| Crystal | Case | Functional | Remark | q_Bader(Cu) [e] | Σq_Bader over the ligands [e] | Distance the Cu atom is displaced outwards [Å] | Shortest Cu–surface bond length [Å] | Residual coordination number of the Cu atom to the surface |
|---|---|---|---|---|---|---|---|---|
| CuCl(110) slab | top Cu atom (originally bonded to 3 Cl) carrying 1 CH3 (the surface has 1 Cl fewer), surface area of 1.60 nm² per cell | r2SCAN+rVV10 | the whole slab distorted, so it may not be the real surface | 0.53 | -0.30 | -0.11 | 2.25 | 2 |